With r2SCAN, we obtain for monoclinic Mg2SnO4 (magnesium orthostannate) in C2/m, No. 12 (+1.5% [100] uniaxial strain, lateral dimensions fixed) an electron effective mass m* of 0.32 m₀.
Calculations on rhombohedral Ge3H12AlN in R3m, No. 160 with r2SCAN+rVV10 (remark: doubtful) yield an electron effective mass m* of 1.21 m₀.